Ta3W5 in Im-3m by r2SCAN -> density of states within about 0.4 eV of the Fermi level 0.539 states/eV per atom